Task: estimate the LDA result for F substituting for O in a sheet of SnO (25% F).
Answer: vacuum work function 3.30 eV

Q: What does PBEsol give for a (010)-oriented PtPdSi2 surface in P21/m, No. 11 (slab thickness = 7.1 Å)?
A: The vacuum work function is 4.83 eV.

Task: estimate the PBE result for a thin (0001)-oriented layer of Mg3Sn (~10 Å thick, outermost Mg replaced by Cd).
Answer: vacuum work function 3.72 eV

Task: estimate the PW91 result for a (010)-oriented Au2Ag surface in Immm, No. 71 (slab thickness = 8.2 Å).
Answer: vacuum work function 4.68 eV